DFT results

When a struck Si lattice atom in carborundum (SiC) (P6_3mc, hexagonal) (4H stacking, struck atom on one of the non-equivalent sites with 4 C first neighbours, 0 K cell of 192 atoms, knock-on direction [0.71 0.07 -0.78 1], tilted 22° from the vector to a bonded neighbour, C atom 1.8 Å ahead along the recoil line and 0.7 Å off it, individual trajectory with 67.5 eV initial kinetic energy) is calculated with HSE06 on r2SCAN geometries (remark: not checked against measurements), the potential energy over the perfect crystal's (at the trajectory's highest frame) is 51.90 eV.